Within HSE06-D3(BJ)//r2SCAN+rVV10 with a ωB97M-V cluster correction, the etch step (*O)SiF(CH3)2 + H2O(g) → *OH + SiF(CH3)2(OH)(g) (H2O breaking the last Si-O back bond) on (101) surface of α-cristobalite SiO₂ with a single-silanol density of 4.9 nm⁻² (cell area 1.63 nm²) (remark: r2SCAN+rVV10 missed its lab check on barriers) is found to have an E_a (from the adsorbed state) of 1.63 eV, a TS energy relative to isolated reactants of 0.98 eV and a reverse barrier from the adsorbed products of 1.27 eV.